First-principles data

With r²SCAN with HSE06 band edges, we obtain for Nd on Sc's site in ScAlN2 in Pmc21 a N<sub>unpaired</sub> (excluding 4f, q = +1) of 1 and a N<sub>unpaired</sub> (excluding 4f, q = 0) of 0.00. Calculations on the (001) face of Sm-Ir compound Sm<sub>5</sub>Ir<sub>2</sub> in C2/c (terminated by a half-occupied layer of Sm over Sm and SmIr) with r²SCAN yield a surface energy γ of 1.19 J/m². With r²SCAN+rVV10, we obtain for YAsOSe<sub>2</sub> in P4/nmm a strain ε of the layer when freed from the bulk of -0.2 %, a bulk layer spacing d of 13.96 Å and a nearest atom-pair distance across the interlayer gap of 3.40 Å. Calculations on AgCuHgGeS<sub>4</sub> (101) in I-4 (terminated by a half-occupied layer of Hg over S, from the bulk band edges) with r²SCAN yield an electron affinity χ of 5.00 eV. With HSE06, we obtain for C on O's site next to a vacancy of O in monoclinic HfO2 in P21/c (remark: at or just beyond a band edge in HSE06) a trap level E<sub>t</sub> − E<sub>v</sub> (2−/3−) of 5.83 eV and a trap depth E<sub>c</sub> − E<sub>t</sub> (2−/3−) of -0.15 eV. Calculations on Ru hopping between interstitial positions in LiTaO<sub>3</sub> (lithium tantalum oxide) in R3c (rhombohedral, charge state +2) with r²SCAN yield a migration barrier for 3D percolation of 3.11 eV. With r²SCAN with HSE06 band edges, we obtain for O vacancy in Y3ScO6 in Ia-3 a no. of unpaired electrons for defect charge +2 of 0.00, a no. of unpaired electrons for defect charge +1 of 1, a no. of unpaired electrons for defect charge 0 of 0.00, a no. of unpaired electrons for defect charge -1 of 1 and a no. of unpaired electrons for defect charge -2 of 0.00. With r²SCAN+U, we obtain for a randomly mixed alloy of Ca<sub>0.2</sub>Sr<sub>0.8</sub>Ni<sub>4</sub>O<sub>8</sub> in R-3m a V/N of 12.6 Å^3/atom. With r²SCAN+U, we obtain for AgFe(SO<sub>4</sub>)<sub>2</sub> (110) in C2/m (terminated by O over S and O) a Fe magnetic moment (topmost sites, within atomic spheres) of 3.87 μ_B. Calculations on interstitial Hf in Ba3Hf2O7 in I4/mmm with r²SCAN with HSE06 band edges yield a no. of unpaired electrons for defect charge +4 of 0.00, a no. of unpaired electrons for defect charge +3 of 1 and a no. of unpaired electrons for defect charge +2 of 0.00. Calculations on a substitutional Mg impurity at the In site complexed with antisite P on the In sublattice in cubic InP in F-43m with r²SCAN yield a trap level E<sub>t</sub> − E<sub>v</sub> (+/0) of 0.92 eV and a trap level E<sub>t</sub> − E<sub>v</sub> (0/−) of 1.06 eV. Calculations on pyrite-type ZnSe<sub>2</sub> (110) (terminated by Se over Zn<sub>2</sub>Se<sub>2</sub>, from the bulk band edges) with HSE06 yield an electron affinity χ of 3.85 eV. Calculations on a neutral Zr vacancy in ScZrN2 in P4/mmm (Zr-rich) with r²SCAN yield an E<sub>form</sub> of 3.95 eV. Calculations on a substitutional Sn impurity at the Bi site in Bi<sub>2</sub>O<sub>2</sub>Se in C2/c with HSE06 yield a trap level E<sub>t</sub> − E<sub>v</sub> (+/−) of 1.19 eV and a trap depth E<sub>c</sub> − E<sub>t</sub> (+/−) of 0.42 eV. Calculations on a randomly mixed alloy of Cu<sub>0.25</sub>Ag<sub>0.75</sub>AlS<sub>2</sub> in I-42d with r²SCAN yield a V/N of 20.5 Å^3/atom. Calculations on a substitutional Co impurity at the Zn site in hexagonal ZnTe in P6<sub>3</sub>mc with r²SCAN+rVV10 with HSE06 band edges yield a trap level E<sub>t</sub> − E<sub>v</sub> (0/−) of 1.36 eV and a trap depth E<sub>c</sub> − E<sub>t</sub> (0/−) of 0.99 eV. Calculations on MgHgSeS (11-20) in R3m (terminated by MgHgSeS over MgHgSeS, from the bulk band edges) with HSE06 yield an electron affinity χ of 4.50 eV. With r²SCAN with HSE06 band edges, we obtain for a substitutional C impurity at the N site in MgNH in P6/m (site 6k at 0.08 0.35 0.5, in equilibrium with the phases into which the crystal would decompose) a ΔE<sub>f</sub>(q = +3) with the Fermi energy at the VBM of -0.23 eV, a ΔE<sub>f</sub>(q = +2) with the Fermi energy at the VBM of -0.03 eV, a ΔE<sub>f</sub>(q = 0) with the Fermi energy at the VBM of 2.99 eV and a ΔE<sub>f</sub>(q = -1) with the Fermi energy at the VBM of 5.58 eV. Calculations on the (100) face of YAgSb<sub>2</sub> (yttrium silver antimonide) in P4/nmm (terminated by YAgSb<sub>2</sub> over YAgSb<sub>2</sub>) with r²SCAN yield an isotropic surface stress f (tensile positive) of 0.7 N/m. With r²SCAN+rVV10, we obtain for AlS (aluminum sulfide) in R-3m an energy per unit area required to peel a layer from the bulk of 14.7 meV/Å², an energy cost per atom of exfoliating a layer of 41 meV per atom, a single-layer ionization energy (IE) of 6.36 eV and an electron affinity of the monolayer of 3.94 eV. With HSE06, we obtain for a substitutional Mn impurity at the Ge site in chalcopyrite BeGeN<sub>2</sub> a trap level E<sub>t</sub> − E<sub>v</sub> (+/0) of 1.51 eV, a trap depth E<sub>c</sub> − E<sub>t</sub> (+/0) of 2.95 eV, a trap level E<sub>t</sub> − E<sub>v</sub> (0/−) of 2.02 eV, a trap depth E<sub>c</sub> − E<sub>t</sub> (0/−) of 2.44 eV, a trap level E<sub>t</sub> − E<sub>v</sub> (−/2−) of 2.89 eV and a trap depth E<sub>c</sub> − E<sub>t</sub> (−/2−) of 1.57 eV. With r²SCAN, we obtain for the Sn–V antisite pair in Rh-V-Sn compound Rh<sub>2</sub>VSn in I4/mmm (charge: 0) a close anti-site pair energy of 1.27 eV. Calculations on a substitutional N impurity at the As site in cubic BAs with r²SCAN with HSE06 band edges yield a trap level E<sub>t</sub> − E<sub>v</sub> (0/−) of 1.64 eV and a trap depth E<sub>c</sub> − E<sub>t</sub> (0/−) of 0.20 eV. Calculations on the (10-1) face of Sc<sub>6</sub>Bi<sub>5</sub>Te (scandium bismuth telluride) in C2/m (terminated by Sc<sub>6</sub>Bi<sub>5</sub>Te over Sc<sub>6</sub>Bi<sub>5</sub>Te) with r²SCAN+rVV10 yield an isotropic surface stress f (tensile positive) of 1.5 N/m. With DD-RSH-CAM, we obtain for an O vacancy in Al<sub>2</sub>MoO<sub>6</sub> (aluminum molybdenum oxide) in P4<sub>2</sub>/mnm (site 8j at 0.3 0.3 0.33) (remark: further charges may be stable) a trap level E<sub>t</sub> − E<sub>v</sub> (2+/+) of 2.52 eV and a trap depth E<sub>c</sub> − E<sub>t</sub> (2+/+) of 0.53 eV. With r²SCAN, we obtain for the (10-11) face of ScAuSi (scandium gold silicide) in P-6m2 (terminated by Si over Sc) an E<sub>vac</sub> − E<sub>F</sub> of 3.88 eV. With DD-RSH-CAM, we obtain for a substitutional F impurity at the Se site in As<sub>2</sub>Se<sub>3</sub> in C2/m (site 4i at 0.27 0 0.33) a trap level E<sub>t</sub> − E<sub>v</sub> (+/−) of 0.66 eV and a trap depth E<sub>c</sub> − E<sub>t</sub> (+/−) of 0.22 eV. With r²SCAN, we obtain for Ga<sub>4</sub>AsP<sub>3</sub> (110) in P-43m (terminated by Ga<sub>2</sub>AsP over Ga<sub>2</sub>P<sub>2</sub>, from the bulk band edges) an electron affinity χ of 3.82 eV. With r²SCAN with HSE06 band edges, we obtain for a substitutional Eu impurity at the Al site in wurtzite AlAs a no. of unpaired electrons for defect charge 0 of 6 and a no. of unpaired electrons for defect charge -1 of 7. With r²SCAN, we obtain for a random alloy of Lu1.75Gd0.25O3 in Ia-3 a V/N of 14.1 Å^3/atom. With HSE06, we obtain for a substitutional Ca impurity at the Zr site complexed with a substitutional Y impurity at the Zr site in monoclinic ZrO<sub>2</sub> in P2<sub>1</sub>/c (remark: the host may rearrange around Ca_Zr–Y_Zr(-1); the host may rearrange around Ca_Zr(0)) a pair binding energy (isolated defects minus complex) for (Ca<sub>Zr</sub>-Y<sub>Zr</sub>)<sup>-</sup> from Ca<sub>Zr</sub><sup>0</sup> + Y<sub>Zr</sub><sup>-</sup> of 0.41 eV. With DD-RSH-CAM, we obtain for Al on Mg's site in SrMg2Sb2 in P-3m1 a trap level E<sub>t</sub> − E<sub>v</sub> (+/0) of 1.59 eV and a trap depth E<sub>c</sub> − E<sub>t</sub> (+/0) of 0.02 eV.